Relaxed structures from a DFT study of these cases:
- tricarbonyl(trimethylenemethane)ruthenium adsorbed on a full inhibitor layer of trimethoxy(phenyl)silane (bound by SiPh(OMe)3 → SiC8H11O2* + CH3O*; 1.1 per nm²) on bare TiN(100)
- the reaction [CH3O]* + Ru(tmm)(CO)3 → [CH3O]Ru(tmm)(CO)2* + CO (Ru(tmm)(CO)3 = tricarbonyl(trimethylenemethane)ruthenium) at a full inhibitor layer of trimethoxy(phenyl)silane (bound by SiPh(OMe)3 → SiC8H11O2* + CH3O*; 1.1 per nm²) on bare TiN(100)
- tricarbonyl(trimethylenemethane)ruthenium adsorbed on a full inhibitor layer of trimethoxy(phenyl)silane (bound by SiPh(OMe)3 → SiC8H11O2* + CH3O*; 1.1 per nm²), less one molecule per cell, on bare TiN(100)
- the reaction Ru(tmm)(CO)3 → Ru(tmm)(CO)2* + CO* (Ru(tmm)(CO)3 = tricarbonyl(trimethylenemethane)ruthenium) at a full inhibitor layer of trimethoxy(phenyl)silane (bound by SiPh(OMe)3 → SiC8H11O2* + CH3O*; 1.1 per nm²), less one molecule per cell, on bare TiN(100)

They can include metastable forms and reference structures, such as a clean host or a free molecule. Learned potentials proposed many of the starting structures, and made any amorphous part.

A slab (C16H20N80O6RuSiTi80), relaxed in r2SCAN+rVV10 with the first 80 atoms held:
204
Lattice="13.3585 0 0 0 13.3585 0 0 0 25" pbc="T T F"
N 0 0 6
N 6.679 0 6
Ti 4.676 0.668 6
Ti 11.355 0.668 6
N 2.672 1.336 6
N 9.351 1.336 6
Ti 0.668 2.004 6
Ti 7.347 2.004 6
N 5.343 2.672 6
N 12.023 2.672 6
Ti 3.34 3.34 6
Ti 10.019 3.34 6
N 1.336 4.008 6
N 8.015 4.008 6
Ti 6.011 4.676 6
Ti 12.691 4.676 6
N 4.008 5.343 6
N 10.687 5.343 6
Ti 2.004 6.011 6
Ti 8.683 6.011 6
N 0 6.679 6
N 6.679 6.679 6
Ti 4.676 7.347 6
Ti 11.355 7.347 6
N 2.672 8.015 6
N 9.351 8.015 6
Ti 0.668 8.683 6
Ti 7.347 8.683 6
N 5.343 9.351 6
N 12.023 9.351 6
Ti 3.34 10.019 6
Ti 10.019 10.019 6
N 1.336 10.687 6
N 8.015 10.687 6
Ti 6.011 11.355 6
Ti 12.691 11.355 6
N 4.008 12.023 6
N 10.687 12.023 6
Ti 2.004 12.691 6
Ti 8.683 12.691 6
Ti 0 0 8.112
Ti 6.679 0 8.112
N 4.676 0.668 8.112
N 11.355 0.668 8.112
Ti 2.672 1.336 8.112
Ti 9.351 1.336 8.112
N 0.668 2.004 8.112
N 7.347 2.004 8.112
Ti 5.343 2.672 8.112
Ti 12.023 2.672 8.112
N 3.34 3.34 8.112
N 10.019 3.34 8.112
Ti 1.336 4.008 8.112
Ti 8.015 4.008 8.112
N 6.011 4.676 8.112
N 12.691 4.676 8.112
Ti 4.008 5.343 8.112
Ti 10.687 5.343 8.112
N 2.004 6.011 8.112
N 8.683 6.011 8.112
Ti 0 6.679 8.112
Ti 6.679 6.679 8.112
N 4.676 7.347 8.112
N 11.355 7.347 8.112
Ti 2.672 8.015 8.112
Ti 9.351 8.015 8.112
N 0.668 8.683 8.112
N 7.347 8.683 8.112
Ti 5.343 9.351 8.112
Ti 12.023 9.351 8.112
N 3.34 10.019 8.112
N 10.019 10.019 8.112
Ti 1.336 10.687 8.112
Ti 8.015 10.687 8.112
N 6.011 11.355 8.112
N 12.691 11.355 8.112
Ti 4.008 12.023 8.112
Ti 10.687 12.023 8.112
N 2.004 12.691 8.112
N 8.683 12.691 8.112
N 6.68 0.005 10.248
Ti 4.684 0.696 10.234
Ti 11.355 0.666 10.246
N 2.678 1.337 10.24
N 9.343 1.342 10.243
Ti 0.667 1.999 10.207
Ti 7.337 2.041 10.241
N 5.342 2.675 10.21
N 12.014 2.669 10.239
Ti 3.364 3.332 10.234
Ti 9.993 3.335 10.229
N 1.346 4.015 10.236
Ti 6.026 4.645 10.24
Ti 12.687 4.665 10.229
N 4.015 5.345 10.247
N 10.685 5.345 10.235
Ti 2.015 6.039 10.211
Ti 8.673 5.982 10.21
N 0.002 6.681 10.233
N 6.67 6.675 10.243
Ti 4.649 7.366 10.23
Ti 11.358 7.35 10.207
N 9.347 8.008 10.234
Ti 0.71 8.684 10.219
Ti 7.336 8.684 10.215
N 12.033 9.346 10.234
N 5.343 9.351 10.244
Ti 3.338 9.987 10.232
Ti 10.024 10.033 10.225
N 8.01 10.692 10.237
Ti 5.99 11.347 10.211
Ti 12.681 11.36 10.241
N 4.008 12.019 10.248
N 10.689 12.026 10.238
Ti 2.017 12.681 10.234
Ti 8.703 12.704 10.237
N 0.003 13.356 10.238
N 8.011 4.011 10.272
N 2.672 8.011 10.265
N 1.342 10.69 10.256
Ti 2.673 1.355 12.239
Ti 12.086 2.777 12.241
Ti 1.348 3.998 12.227
Ti 3.994 5.344 12.227
Ti 10.675 5.365 12.222
Ti 0.004 6.659 12.223
Ti 6.686 6.679 12.229
Ti 9.346 8.038 12.221
Ti 12.03 9.32 12.215
Ti 8 10.682 12.224
Ti 0.108 13.346 12.232
Ti 6.669 13.327 12.229
Ti 9.228 1.404 12.28
N 0.673 2.012 12.337
Ti 5.35 2.662 12.345
N 10.032 3.36 12.331
N 6.006 4.716 12.343
N 2.003 5.982 12.312
N 8.686 6.032 12.345
N 0.66 8.68 12.319
Ti 5.375 9.346 12.285
Ti 1.312 10.689 12.284
N 6.038 11.369 12.311
Ti 10.66 11.881 12.283
Ti 4.007 12.08 12.292
N 4.673 0.649 12.377
N 7.346 2.001 12.372
N 3.318 3.356 12.367
N 12.697 4.696 12.39
N 4.671 7.329 12.375
N 11.356 7.348 12.381
N 7.35 8.676 12.367
N 3.338 10.001 12.351
N 10.013 9.991 12.404
N 12.699 11.343 12.392
N 2.011 12.703 12.375
N 8.672 12.688 12.367
N 11.363 0.675 12.562
Ti 8.009 4.053 12.557
Ti 2.664 8.002 12.564
Si 11.112 0.55 14.24
O 8.102 4.095 14.415
H 0.662 9.94 14.422
O 9.675 1.338 14.484
C 5.299 2.727 14.493
Ru 3.709 10.2 14.453
O 10.833 12.306 14.537
H 1.028 7.237 14.677
C 2.074 7.576 14.67
H 9.95 4.951 14.81
C 5.487 9.703 14.818
C 12.514 1.347 15.136
H 2.708 6.785 15.08
C 1.538 10.056 15.064
C 4.052 11.932 15.1
H 11.498 3.253 15.155
H 0.487 12.993 15.206
H 8.24 0.094 15.326
C 0.401 0.716 15.296
C 12.455 2.747 15.257
C 8.971 4.731 15.283
H 12.189 10.921 15.256
C 2.258 8.843 15.387
O 6.486 9.489 15.382
C 8.705 1.067 15.507
H 7.964 1.862 15.457
C 0.249 3.494 15.502
C 1.55 1.461 15.551
O 5.235 2.799 15.629
C 1.474 2.851 15.639
H 0.187 4.574 15.583
H 8.563 5.69 15.632
C 11.283 11.438 15.579
H 2.503 0.961 15.683
O 4.335 12.904 15.678
H 2.373 3.427 15.827
H 10.495 10.713 15.777
H 1.39 10.772 15.866
H 9.175 4.105 16.163
C 3.314 9.106 16.311
H 9.187 1.068 16.487
H 11.494 12.009 16.485
H 3.985 8.296 16.575
H 3.15 9.839 17.093

A slab (C9H14N80O3SiTi80), relaxed in r2SCAN+rVV10 with the first 80 atoms held:
187
Lattice="13.3585 0 0 0 13.3585 0 0 0 25" pbc="T T F"
N 0 0 6
N 6.679 0 6
Ti 4.676 0.668 6
Ti 11.355 0.668 6
N 2.672 1.336 6
N 9.351 1.336 6
Ti 0.668 2.004 6
Ti 7.347 2.004 6
N 5.343 2.672 6
N 12.023 2.672 6
Ti 3.34 3.34 6
Ti 10.019 3.34 6
N 1.336 4.008 6
N 8.015 4.008 6
Ti 6.011 4.676 6
Ti 12.691 4.676 6
N 4.008 5.343 6
N 10.687 5.343 6
Ti 2.004 6.011 6
Ti 8.683 6.011 6
N 0 6.679 6
N 6.679 6.679 6
Ti 4.676 7.347 6
Ti 11.355 7.347 6
N 2.672 8.015 6
N 9.351 8.015 6
Ti 0.668 8.683 6
Ti 7.347 8.683 6
N 5.343 9.351 6
N 12.023 9.351 6
Ti 3.34 10.019 6
Ti 10.019 10.019 6
N 1.336 10.687 6
N 8.015 10.687 6
Ti 6.011 11.355 6
Ti 12.691 11.355 6
N 4.008 12.023 6
N 10.687 12.023 6
Ti 2.004 12.691 6
Ti 8.683 12.691 6
Ti 0 0 8.112
Ti 6.679 0 8.112
N 4.676 0.668 8.112
N 11.355 0.668 8.112
Ti 2.672 1.336 8.112
Ti 9.351 1.336 8.112
N 0.668 2.004 8.112
N 7.347 2.004 8.112
Ti 5.343 2.672 8.112
Ti 12.023 2.672 8.112
N 3.34 3.34 8.112
N 10.019 3.34 8.112
Ti 1.336 4.008 8.112
Ti 8.015 4.008 8.112
N 6.011 4.676 8.112
N 12.691 4.676 8.112
Ti 4.008 5.343 8.112
Ti 10.687 5.343 8.112
N 2.004 6.011 8.112
N 8.683 6.011 8.112
Ti 0 6.679 8.112
Ti 6.679 6.679 8.112
N 4.676 7.347 8.112
N 11.355 7.347 8.112
Ti 2.672 8.015 8.112
Ti 9.351 8.015 8.112
N 0.668 8.683 8.112
N 7.347 8.683 8.112
Ti 5.343 9.351 8.112
Ti 12.023 9.351 8.112
N 3.34 10.019 8.112
N 10.019 10.019 8.112
Ti 1.336 10.687 8.112
Ti 8.015 10.687 8.112
N 6.011 11.355 8.112
N 12.691 11.355 8.112
Ti 4.008 12.023 8.112
Ti 10.687 12.023 8.112
N 2.004 12.691 8.112
N 8.683 12.691 8.112
N 6.68 0.004 10.241
N 13.356 0 10.238
Ti 4.674 0.668 10.214
N 2.68 1.337 10.235
N 9.351 1.338 10.244
Ti 0.672 2 10.213
Ti 7.362 2.027 10.225
N 5.342 2.673 10.24
N 12.016 2.671 10.242
Ti 3.339 3.344 10.22
Ti 9.993 3.336 10.228
N 1.339 4.012 10.235
Ti 6.033 4.67 10.215
Ti 12.692 4.668 10.232
N 4.013 5.342 10.241
N 10.686 5.344 10.237
Ti 2.004 6.014 10.218
Ti 8.671 5.982 10.214
N -0.001 6.679 10.237
N 6.678 6.678 10.237
Ti 4.673 7.346 10.221
Ti 11.352 7.349 10.21
N 2.672 8.015 10.237
N 9.348 8.007 10.239
Ti 0.671 8.681 10.211
Ti 7.346 8.678 10.217
N 5.345 9.348 10.237
N 12.024 9.348 10.234
Ti 3.346 10.016 10.214
Ti 10.023 10.031 10.232
N 1.337 10.686 10.239
N 8.013 10.687 10.237
Ti 6.011 11.349 10.213
Ti 12.677 11.364 10.236
N 4.009 12.022 10.237
N 10.688 12.026 10.239
Ti 2 12.694 10.23
Ti 8.699 12.701 10.24
Ti 11.355 0.668 10.268
N 8.011 4.009 10.269
Ti 2.686 1.358 12.235
Ti 5.354 2.67 12.231
Ti 12.088 2.774 12.238
Ti 1.356 4.008 12.232
Ti 3.998 5.345 12.229
Ti 10.671 5.358 12.226
Ti 0.002 6.667 12.231
Ti 6.678 6.682 12.227
Ti 2.67 8.016 12.23
Ti 9.354 8.032 12.226
Ti 12.046 9.323 12.224
Ti 5.343 9.352 12.23
Ti 1.342 10.668 12.225
Ti 7.99 10.678 12.227
Ti 3.998 12.024 12.229
Ti 0.121 13.341 12.241
Ti 6.657 13.329 12.225
Ti 9.227 1.404 12.279
N 0.679 2.011 12.34
N 10.031 3.357 12.333
Ti 10.647 11.881 12.277
N 4.678 0.666 12.39
N 7.319 2.004 12.38
N 3.347 3.346 12.391
N 5.994 4.689 12.353
N 12.697 4.692 12.398
N 2.012 6.017 12.39
N 8.682 6.031 12.35
N 4.674 7.347 12.386
N 11.355 7.344 12.387
N 0.673 8.677 12.389
N 7.339 8.678 12.388
N 3.342 10.012 12.387
N 10.011 9.99 12.41
N 12.704 11.344 12.387
N 6.006 11.35 12.391
N 2.024 12.682 12.396
N 8.668 12.687 12.373
Ti 7.999 4.044 12.54
N 11.364 0.67 12.557
Si 11.133 0.525 14.232
O 8.101 4.076 14.415
O 9.719 1.344 14.507
O 10.81 12.284 14.545
H 10.051 4.684 14.769
C 12.585 1.223 15.135
H 12.295 10.939 15.051
H 0.436 12.784 15.06
C 0.431 0.503 15.207
C 9.038 4.691 15.224
C 12.629 2.614 15.334
H 11.708 3.19 15.296
H 8.32 0.105 15.405
C 1.643 1.155 15.439
H 8.781 5.743 15.42
H 2.564 0.583 15.483
C 8.76 1.096 15.54
H 8 1.871 15.452
C 11.392 11.381 15.481
C 1.669 2.538 15.601
C 0.482 3.265 15.565
H 0.498 4.341 15.703
H 10.665 10.594 15.682
H 2.613 3.048 15.754
H 9.125 4.175 16.192
H 11.64 11.898 16.411
H 9.241 1.155 16.519
